Computed values

Crystal & Space group & Method & Absorption threshold for vertical transitions at α = 1 μm⁻¹ [eV] & Computed absorption onset energy minus bandgap [eV] & Absorption threshold for vertical transitions at α = 10 μm⁻¹ [eV] & Optical absorption coefficient for vertical transitions at a wavelength of 589 nm [per μm] & Maximum theoretical PV efficiency for a 0.5-micrometer-thick absorber (direct absorption only) [%] \\
\hline
Ba2ThPoO6 & R-3 & r²SCAN shifted to the HSE06 gap with spin–orbit coupling & 2.99 & 0.00 & 3.32 & 0.00 & 4.6 \\